gaseous Mo(CH3CH(CH3)O)Br3; ωB97X-D3(BJ); molecular dipole moment: 4.39 D
gaseous Zr(NH2)2Cl2; ωB97X-D3(BJ); molecular dipole moment: 3.44 D
gaseous Ta(CH3C(O)O)(CH3)2Cl2; ωB97X-D3(BJ); molecular dipole moment: 1.44 D
gaseous CrCp(CO)(NO), name: carbonyl(cyclopentadienyl)(nitrosyl)chromium; ωB97M-V without VV10//ωB97X-D3(BJ) (remark: spin-contaminated); molecular dipole moment: 3.11 D
gaseous SiCl3N(C(CH3)(NCH(CH3)2))(CH(CH3)2); ωB97X-D3(BJ); molecular dipole moment: 7.33 D
gaseous La(bipy)(hfac)3, from the crystal with space group P-1, 4 formula units per primitive cell, hypothetical packing copied from the Tb analogue, an ordered model of a disordered crystal; rev-vdW-DF2; molecular dipole moment: 10.63 D; average La-O bond distance: 2.475 angstrom; average La-N bond distance: 2.682 angstrom
gaseous TaH2Cl3; ωB97X-D3(BJ); molecular dipole moment: 0.38 D
gaseous GaC12H32NOSi2, the monomer of Ga2(CH2SiMe3)4(dmae)2 (CH2SiMe3 has SMILES C[Si](C)(C)[CH2-]), from the crystal with space group C2/c, 2 formula units per primitive cell, hypothetical packing copied from the In analogue; rev-vdW-DF2; molecular dipole moment: 5.26 D
gaseous MoO(acac)2(OH)2, acac: acetylacetonate; ωB97X-D3(BJ); molecular dipole moment: 6.46 D
gaseous Ta((CH3)3CNH)Br4; ωB97X-D3(BJ); molecular dipole moment: 4.80 D
gaseous Ta(SiClF2)(CH3)3Cl; ωB97X-D3(BJ); molecular dipole moment: 4.04 D
gaseous W(OOH)Cl4; ωB97X-D3(BJ); molecular dipole moment: 2.05 D
gaseous TiH3Cl; ωB97X-D3(BJ); molecular dipole moment: 0.77 D
gaseous IrO(CH2CHCH2)(CO)3; ωB97X-D3(BJ) (remark: a species has a lower, rearranged form); molecular dipole moment: 3.56 D
gaseous MoO(CH3CH2O)Cl3; ωB97X-D3(BJ); molecular dipole moment: 4.28 D
gaseous TaH(N(CH3)2)4; ωB97X-D3(BJ); molecular dipole moment: 1.89 D